First-principles data

Y5Mg4In17Sn4N30 [P3], temperature: 300, grain: 50; DFT-r2SCAN; κ$_{L}$ along c at 300 K (r2SCAN-BTE) 15.94 W/(m·K); κ$_{L}$/κ$_{L}$,bulk for a grain size of 50 nm (r2SCAN, 300 K) 28 %
Y$_{4}$Al$_{4}$O$_{11}$ (yttrium aluminum oxide) [P1, no. 1]; DD-RSH-CAM with spin-orbit coupling; calculated VBM–CBM gap 3.43 eV